First-principles data

sigma-5 (310)[001] symmetric tilt grain boundary in fcc Cu with P impurity, area per solute atom of 0.81 nm² by r2SCAN (remark: not checked against measurements) → free-surface segregation energy from a substitutional site in bulk Cu (negative if bound) (solute at its most stable site on either fracture surface) -1.63 eV
Cu(111)/bcc Ta(110) CSL heterointerface containing W, areal solute density 1/0.78 nm⁻², commensurate 14:10 surface cells, θ = 10.2°, ε(Ta) = 3.1%, -2.7% by r2SCAN (remark: not checked against measurements; an idealized interface, with no sites tried inside the Ta; the conductor would break within itself first) → free-surface segregation energy from a substitutional site in bulk Cu (negative if bound) (solute on the Ta fracture surface) -0.28 eV
Ni at the Cu(111)/TaN(0001) coincidence interface with Ta-terminated WC-type TaN, one solute atom per 0.66 nm², with TaN strained -0.6% and -0.6% to fit a 4:3 surface-cell match at 30° rotation by r2SCAN (remark: not checked against measurements; an idealized interface, with no sites tried inside the TaN; the host has moments that may be an artifact; the conductor would break within itself first) → free-surface segregation energy from a substitutional site in bulk Cu (negative if bound) (solute on the TaN fracture surface) -0.27 eV
Pd at the Cu/TiN coincidence phase boundary with (111) planes facing each other and N-terminated TiN, one solute atom per 0.66 nm², with TiN strained -2.4% and -2.4% to fit a 4:3 surface-cell match at 30° rotation by r2SCAN (remark: not checked against measurements; an idealized interface, with no sites tried inside the TiN) → free-surface segregation energy from a substitutional site in bulk Cu (negative if bound) (solute on the Cu fracture surface) -0.19 eV
Cl at the coincidence interface of Cu(111) with Ta-terminated trigonal Ta2N(0001), one solute atom per 0.72 nm², matched at 13:9 surface cells, rotated by 13.9°, Ta2N strained by -1.2% and -1.2% by r2SCAN (remark: not checked against measurements; an idealized interface, with no sites tried inside the Ta2N; the conductor would break within itself first) → free-surface segregation energy from a substitutional site in bulk Cu (negative if bound) (solute on the Cu fracture surface) -3.82 eV